DFT results

PdAuIn2 [#225] was studied in r²SCAN, where its lowest Γ-point phonon frequency excluding acoustic modes (imaginary reported as negative) equals 69.98 cm-1.
Cu2CoSiSe4 [#121] was studied in SevenNet-l3i5 (machine-learned potential), where its formation enthalpy equals -0.2 eV atom⁻¹.
Within r²SCAN, Nb2WMo2 [#139] is found to have an electrical resistivity at 300 K of 5 micro-ohm cm.
Lu2NBi [#129] (on the lattice of La2NBi) was studied in PBEsol (remark: without LO-TO splitting), where its maximum zone-center phonon frequency (no LO-TO splitting) equals 500 cm-1.